{"formula": "SnSc₂N", "sg": "R3̄m, No. 166", "case": "(112̄0) facet, 8.2-Å-thick slab", "xc": "HSE06 hybrid DFT", "remark": "doubtful: it includes the strain energy of another functional's geometry", "E_surf [J/m^2]": 1.49}
{"formula": "ordered InP₀.₆As₀.₄", "sg": "C2, No. 5", "case": "(100) facet, 9.4-Å-thick slab", "xc": "r2SCAN meta-GGA", "E_surf [J/m^2]": 0.92}